Calculated properties

compound	symmetry	system	theory	result
HfMoCN	P31m	bismuth on the molybdenum site ($\mathrm{Bi_{Mo}}$) (3-fold site), 1-in-9 replacement	DFT (r2SCAN)	a-axis lattice constant 5.359 Å; lattice constant c 5.872 Å; average distance from the impurity site to the 3 nearest atoms 2.383 Å; volumetric strain based on volume per atom 2.079 %
ZrVAg	P4/nmm	molybdenum on the vanadium site ($\mathrm{Mo_{V}}$), 1-in-8 replacement	DFT (r2SCAN)	a-axis lattice constant 3.100 Å; lattice constant c 11.19 Å; average distance from the impurity site to the 4 nearest atoms 2.568 Å; volumetric strain based on volume per atom 0.558 %